Computed values

| compound | case | method | remark | theoretical dopant-induced band-gap change ΔE<sub>g</sub> between host-derived band edges [eV] |
|---|---|---|---|---|
| F-43m SiGe host with phosphorus incorporated at 3.12% of the germanium lattice positions (7.3×10²⁰ cm⁻³) | periodically doped ordered alloy, neutral impurities, r2SCAN cell parameters from before doping, excluding SOC | TASK on r²SCAN geometries | the same calculation in HSE06 missed its lab check | -0.029 |
| heavily aluminum-doped 4H-SiC (P6_3mc) with 0.781% silicon-site substitution (3.8×10²⁰ cm⁻³) | ordered array of neutral impurities on hexagonal (h) sites, 4 nearest-neighbor C, pure host's r2SCAN lattice, local symmetry 3m, spin-orbit coupling neglected | TASK on r²SCAN geometries | the same calculation in HSE06 missed its lab check; another form is close in energy, and other methods may prefer it | -0.041 |
| Si-substituted SnO<sub>2</sub> (P42/mnm, Sn-site dopant fraction x = 4.17%, N_Si = 1.1×10²¹ cm⁻³) | periodic dopants in charge state q = 0, undoped lattice parameters from r2SCAN, w/o SOC | r2SCAN | the same calculation in HSE06 missed its lab check | -0.197 |
| Si<sub>3</sub>Ge:Bi (P-4m2, [Bi] = 2.5×10²⁰ cm⁻³, 2.08% of Ge sites) | periodically doped ordered alloy, neutral impurities, r2SCAN cell parameters from before doping, excluding SOC | r2SCAN | the same calculation in HSE06 missed its lab check | -0.078 |
| F-43m GaAs host with silicon incorporated at 1.56% of the gallium lattice positions (3.4×10²⁰ cm⁻³) | periodic dopants in charge state q = 0, undoped lattice parameters from r2SCAN, w/o SOC | LAK on r²SCAN geometries | the same calculation in HSE06 missed its lab check | -0.055 |
| 2H-MoSe<sub>2</sub> (P63/mmc) with a substitutional Ta_Mo density of 6.7×10²⁰ cm⁻³ (4.17% of the Mo sublattice) | layered bulk, periodic dopants (q = 0), undoped r2SCAN+rVV10 cell, w/o SOC | HSE06 on r²SCAN+rVV10 geometries | this method missed its lab check | -0.061 |
| InAs (F-43m) with Ge on 3.7% of the As sites (6.6×10²⁰ cm⁻³) | periodic array of neutral dopants, at the undoped r2SCAN+rVV10 lattice, no spin-orbit coupling | TASK on r²SCAN geometries | the same calculation in HSE06 missed its lab check | -0.074 |
| Nb-substituted 2H-WSe<sub>2</sub> (P63/mmc, 12.5% of the W sublattice, 2.0×10²¹ dopants/cm³) | layered bulk, periodic dopants (q = 0), undoped r2SCAN+rVV10 cell, w/o SOC | LAK on r²SCAN+rVV10 geometries | the same calculation in HSE06 missed its lab check | -0.096 |
| 2H-MoTe<sub>2</sub> (P63/mmc) with a substitutional Re_Mo density of 5.4×10²⁰ cm⁻³ (4.17% of the Mo sublattice) | bulk layered crystal, periodic array of neutral dopants, at the undoped r2SCAN+rVV10 lattice, site symmetry mm2, no spin-orbit coupling | LAK on r²SCAN+rVV10 geometries | not checked against measurements; another form is close in energy, and other methods may prefer it; other states lie between the host-like edges | 0.012 |
| GaN (P63mc) with S on 2.08% of the N sites (9.2×10²⁰ cm⁻³) | periodic array of neutral dopants, at the undoped r2SCAN lattice, no spin-orbit coupling | HSE06 on r²SCAN geometries | this method missed its lab check | -0.063 |
| In-doped SiGe (F-43m, 6.25% of Si sites substituted, 1.5×10²¹ cm⁻³) | periodically doped ordered alloy, neutral impurities, r2SCAN cell parameters from before doping, excluding SOC | HSE06 on r²SCAN geometries | this method missed its lab check | -0.193 |
| cubic SiC (3C, F-43m) with 6.25% of the silicon atoms replaced by aluminum (3.0×10²¹ cm⁻³) | periodic dopants in charge state q = 0, undoped lattice parameters from r2SCAN, w/o SOC | TASK on r²SCAN geometries | the same calculation in HSE06 missed its lab check | 0.006 |